amorphous In-Ga-Zn-O (In:Ga:Zn = 2:1:1), O atom (bonded to 2 In and 1 Ga; 2.94 Å from the defect) at interstitial H (charge +1; as a hydroxyl; nearest metals Ga at 2.4 Å, In at 2.7 Å, In at 2.8 Å, Ga at 2.9 Å and Zn at 3.0 Å) by r2SCAN (remark: not checked against measurements; a learned potential made the glass; without the cell's charged background, about 0.2 eV higher per unit of positive charge; with the core hole its sign may differ) -> ΔEB(O 1s, initial state) with respect to the pristine-film O average -0.07 eV, initial-state O 1s core-level binding energy shift relative to the same atom in the defect-free structure 0.11 eV
a-InGaZnO4 (low density, 5.24 g/cc), O atom (bonded to 1 In, 1 Ga and 1 Zn; 3.86 Å from the defect) at interstitial H (charge -1; as a hydroxyl; nearest metals Ga at 2.5 Å, In at 2.6 Å, In at 2.8 Å, In at 2.8 Å and In at 3.1 Å) by r2SCAN (remark: not checked against measurements; a learned potential made the glass; metals trap two of the electrons, and in HSE06 such forms are almost never as stable as charge +1; without the cell's charged background, about 0.2 eV higher per unit of positive charge; with the core hole its sign may differ) -> ΔEB(O 1s, initial state) with respect to the pristine-film O average -0.64 eV, initial-state O 1s core-level binding energy shift relative to the same atom in the defect-free structure 0.10 eV
amorphous In-Ga-Zn-O (In:Ga:Zn = 1:2:1), O atom (bonded to 2 In and 1 Ga; 3.99 Å from the defect) at an O vacancy (charge 0; the missing O was bonded to 1 In and 2 Ga; nearest metals In at 1.6 Å, Ga at 1.7 Å, Ga at 2.9 Å, In at 3.1 Å and Zn at 3.4 Å) by r2SCAN (remark: not checked against measurements; a learned potential made the glass; includes a lasting rearrangement of the glass; with the core hole its sign may differ) -> ΔEB(O 1s, initial state) with respect to the pristine-film O average -0.53 eV, initial-state O 1s core-level binding energy shift relative to the same atom in the defect-free structure -0.15 eV
amorphous Ga-Zn-O with Ga:Zn = 1:5, O atom (bonded to 1 Ga and 2 Zn; 3.85 Å from the defect) at an O vacancy holding one H (charge -1; as H on metal; the missing O was bonded to 4 Zn; nearest metals Zn at 1.7 Å, Zn at 2.1 Å, Zn at 2.2 Å, Zn at 2.7 Å and Ga at 3.1 Å) by r2SCAN (remark: not checked against measurements; a learned potential made the glass; it may ionize in a larger cell; metals trap two of the electrons, and in HSE06 such forms are almost never as stable as charge +1; without the cell's charged background, about 0.2 eV higher per unit of positive charge; with the core hole its sign may differ) -> ΔEB(O 1s, initial state) with respect to the pristine-film O average -0.22 eV, initial-state O 1s core-level binding energy shift relative to the same atom in the defect-free structure -0.19 eV
amorphous In-Ga-Zn-O (In:Ga:Zn = 3:2:1), O atom (neighbours In at 2.13 Å (which has 4 O), In at 2.25 Å (5 O), In at 2.27 Å (5 O), In at 2.39 Å (6 O), In at 2.63 Å (4 O); 3.08 Å from the defect) at an O vacancy holding one H (charge -1; as H on metal; the missing O was bonded to 2 In and 1 Zn; nearest metals In at 2.0 Å, Zn at 2.3 Å, In at 2.5 Å, Ga at 2.8 Å and Ga at 3.4 Å) by r2SCAN (remark: not checked against measurements; a learned potential made the glass; it may ionize in a larger cell; metals trap two of the electrons, and in HSE06 such forms are almost never as stable as charge +1; without the cell's charged background, about 0.2 eV higher per unit of positive charge; with the core hole its sign may differ) -> ΔEB(O 1s, initial state) with respect to the pristine-film O average -0.14 eV, initial-state O 1s core-level binding energy shift relative to the same atom in the defect-free structure -0.67 eV
amorphous In-Ga-Zn-O (In:Ga:Zn = 5:1:6), O atom (bonded to 2 In, 1 Ga and 1 Zn; 3.32 Å from the defect) at interstitial H (charge +1; as a hydroxyl; nearest metals Zn at 2.2 Å, Zn at 2.5 Å, In at 2.6 Å, In at 2.7 Å and Ga at 2.9 Å) by r2SCAN (remark: not checked against measurements; a learned potential made the glass; without the cell's charged background, about 0.2 eV higher per unit of positive charge; with the core hole its sign may differ) -> ΔEB(O 1s, initial state) with respect to the pristine-film O average 0.34 eV, initial-state O 1s core-level binding energy shift relative to the same atom in the defect-free structure 0.05 eV
amorphous In-Ga-Zn-O (In:Ga:Zn = 1:3:2), O atom (bonded to 1 Ga and 2 Zn; 2.78 Å from the defect) at an O vacancy holding one H (charge +1; as H on metal; the missing O was bonded to 3 Ga; nearest metals Ga at 1.7 Å, Ga at 2.0 Å, Ga at 2.2 Å, Ga at 3.5 Å and Ga at 3.5 Å) by r2SCAN (remark: not checked against measurements; a learned potential made the glass; without the cell's charged background, about 0.2 eV higher per unit of positive charge; with the core hole its sign may differ) -> ΔEB(O 1s, initial state) with respect to the pristine-film O average -0.32 eV, initial-state O 1s core-level binding energy shift relative to the same atom in the defect-free structure 0.40 eV
amorphous In2O3, O atom (of a hydroxyl; neighbours In at 2.20 Å (which has 5 O), In at 2.24 Å (6 O), In at 2.35 Å (6 O); H at 0.990 Å; 0.99 Å from the defect) at interstitial H (charge -1; as a hydroxyl; nearest metals In at 2.6 Å, In at 2.7 Å, In at 2.8 Å, In at 2.9 Å and In at 3.0 Å) by r2SCAN (remark: not checked against measurements; a learned potential made the glass; metals trap two of the electrons, and in HSE06 such forms are almost never as stable as charge +1; includes a lasting rearrangement of the glass; without the cell's charged background, about 0.2 eV higher per unit of positive charge; with the core hole its sign may differ) -> ΔEB(O 1s, initial state) with respect to the pristine-film O average 0.82 eV, initial-state O 1s core-level binding energy shift relative to the same atom in the defect-free structure 0.62 eV
amorphous In-Ga-Zn-O (In:Ga:Zn = 2:1:2), O atom (bonded to 2 In and 2 Zn; 3.03 Å from the defect) at an O vacancy holding one H (charge -1; as H on metal; the missing O was bonded to 1 In, 1 Ga and 2 Zn; nearest metals Ga at 1.5 Å, In at 1.9 Å, Zn at 2.2 Å, In at 3.0 Å and In at 3.6 Å) by r2SCAN (remark: not checked against measurements; a learned potential made the glass; metals trap two of the electrons, and in HSE06 such forms are almost never as stable as charge +1; without the cell's charged background, about 0.2 eV higher per unit of positive charge; with the core hole its sign may differ) -> ΔEB(O 1s, initial state) with respect to the pristine-film O average 0.41 eV, initial-state O 1s core-level binding energy shift relative to the same atom in the defect-free structure -0.17 eV
amorphous In-Ga-Zn-O (In:Ga:Zn = 4:1:1), O atom (bonded to 2 In, 1 Ga and 1 Zn; 2.78 Å from the defect) at an O vacancy holding two H (charge 0; as two H on metals; the missing O was bonded to 3 In and 1 Ga; nearest metals In at 2.2 Å, In at 2.2 Å, In at 2.2 Å, Ga at 2.3 Å and In at 3.1 Å) by r2SCAN (remark: not checked against measurements; a learned potential made the glass; with the core hole its sign may differ) -> ΔEB(O 1s, initial state) with respect to the pristine-film O average 0.36 eV, initial-state O 1s core-level binding energy shift relative to the same atom in the defect-free structure 0.38 eV
amorphous In-Zn-O with In:Zn = 1:3, O atom (bonded to 1 In and 3 Zn; 2.61 Å from the defect) at interstitial H (charge -1; as H on metal; nearest metals Zn at 1.6 Å, Zn at 1.7 Å, Zn at 2.6 Å, Zn at 2.6 Å and Zn at 2.8 Å) by r2SCAN (remark: not checked against measurements; a learned potential made the glass; usually not the lowest form at this charge; includes a lasting rearrangement of the glass; without the cell's charged background, about 0.2 eV higher per unit of positive charge; with the core hole its sign may differ) -> ΔEB(O 1s, initial state) with respect to the pristine-film O average -0.01 eV, initial-state O 1s core-level binding energy shift relative to the same atom in the defect-free structure 0.17 eV
amorphous In-Ga-Zn-O (In:Ga:Zn = 1:1:2), O atom (bonded to 1 In and 2 Ga; 3.69 Å from the defect) at interstitial H (charge -1; as a hydroxyl; nearest metals Ga at 2.4 Å, In at 2.6 Å, Zn at 2.9 Å, Ga at 3.1 Å and Ga at 3.3 Å) by r2SCAN (remark: not checked against measurements; a learned potential made the glass; metals trap two of the electrons, and in HSE06 such forms are almost never as stable as charge +1; includes a lasting rearrangement of the glass; without the cell's charged background, about 0.2 eV higher per unit of positive charge; with the core hole its sign may differ) -> ΔEB(O 1s, initial state) with respect to the pristine-film O average 0.14 eV, initial-state O 1s core-level binding energy shift relative to the same atom in the defect-free structure -0.02 eV
amorphous In-Ga-Zn-O (In:Ga:Zn = 10:1:1), O atom (bonded to 4 In; 3.85 Å from the defect) at an O vacancy holding two H (charge +2; as one H on metal and a hydroxyl; the missing O was bonded to 3 In; nearest metals In at 1.8 Å, In at 2.3 Å, In at 2.3 Å, In at 3.2 Å and In at 3.6 Å) by r2SCAN (remark: not checked against measurements; a learned potential made the glass; without the cell's charged background, about 0.2 eV higher per unit of positive charge; with the core hole its sign may differ) -> ΔEB(O 1s, initial state) with respect to the pristine-film O average 0.11 eV, initial-state O 1s core-level binding energy shift relative to the same atom in the defect-free structure 0.51 eV
amorphous In-Ga-O with In:Ga = 3:1, O atom (bonded to 2 In and 1 Ga; to 3 In and 1 Ga without the defect; 2.86 Å from the defect) at interstitial H (charge -1; as H on metal; nearest metals In at 1.8 Å, In at 1.9 Å, Ga at 2.8 Å, Ga at 3.2 Å and In at 3.5 Å) by r2SCAN (remark: not checked against measurements; a learned potential made the glass; usually not the lowest form at this charge; without the cell's charged background, about 0.2 eV higher per unit of positive charge; with the core hole its sign may differ) -> ΔEB(O 1s, initial state) with respect to the pristine-film O average -0.31 eV, initial-state O 1s core-level binding energy shift relative to the same atom in the defect-free structure -0.15 eV
amorphous In-Ga-Zn-O (In:Ga:Zn = 3:1:2), O atom (bonded to 3 In; 2.73 Å from the defect) at interstitial H (charge -1; as a hydroxyl; nearest metals Zn at 2.3 Å, In at 2.4 Å, In at 2.7 Å, In at 2.8 Å and In at 3.0 Å) by r2SCAN (remark: not checked against measurements; a learned potential made the glass; metals trap two of the electrons, and in HSE06 such forms are almost never as stable as charge +1; includes a lasting rearrangement of the glass; without the cell's charged background, about 0.2 eV higher per unit of positive charge; with the core hole its sign may differ) -> ΔEB(O 1s, initial state) with respect to the pristine-film O average 0.07 eV, initial-state O 1s core-level binding energy shift relative to the same atom in the defect-free structure 0.32 eV
amorphous Ga-Zn-O with Ga:Zn = 1:1, O atom (bonded to 1 Ga and 2 Zn; to 1 Ga and 3 Zn without the defect; 2.64 Å from the defect) at interstitial H (charge -1; as a hydroxyl; nearest metals Ga at 2.4 Å, Zn at 2.4 Å, Zn at 2.7 Å, Zn at 3.1 Å and Zn at 3.2 Å) by r2SCAN (remark: not checked against measurements; a learned potential made the glass; metals trap two of the electrons, and in HSE06 such forms are almost never as stable as charge +1; includes a lasting rearrangement of the glass; without the cell's charged background, about 0.2 eV higher per unit of positive charge; with the core hole its sign may differ) -> ΔEB(O 1s, initial state) with respect to the pristine-film O average -0.27 eV, initial-state O 1s core-level binding energy shift relative to the same atom in the defect-free structure -0.46 eV